rock-salt CaS by r²SCAN+rVV10 -> Wulff shape elongation 1, equilibrium morphology flatness 1, dominant facet family's share of the equilibrium crystal shape (ECS) area 100 %, weighted surface energy of the Wulff shape 0.632 J m⁻², E_f of a 5 nm nanoparticle -2.351 eV/atom, sphericity of the Wulff shape 0.81